Calculated properties

DD-PBE0 on HSE06 geometries run on zinc-blende SiGe (F-43m), vacancy of Si, an ordered alloy, charge -2, spin 1, about C3v symmetry (remark: the ground state is unsure) finished: summed spin population Σρ(Ge) = 1.24 electrons, summed spin population Σρ(Si) = 0.76 electrons